{"formula": "orthorhombic FeP2 (010) on rhombohedral CuInO2 (11-20)", "xc": "r2SCAN+rVV10", "W_sep [J m-2]": 1.71, "minimum distance across the interface d_min [angstrom]": 1.61, "interface dipole [eV]": 1.24}
{"formula": "hexagonal AuSn (10-10) on hexagonal Mg (0001)", "xc": "r2SCAN+rVV10", "W_sep [J m-2]": 1.34, "minimum distance across the interface d_min [angstrom]": 2.68, "contact potential difference V_CPD [eV]": 0.415}
{"formula": "cubic La2O3 (110) on fluorite-type HgF2 (110)", "xc": "r2SCAN+rVV10", "W_sep [J m-2]": 2.09, "minimum distance across the interface d_min [angstrom]": 2.02, "interface dipole [eV]": -1.57}
{"formula": "α2-Ti3Al (10-10) on orthorhombic PtSi (011)", "xc": "r2SCAN+rVV10", "W_sep [J m-2]": 3.55, "minimum distance across the interface d_min [angstrom]": 2.44, "contact potential difference V_CPD [eV]": -1.54}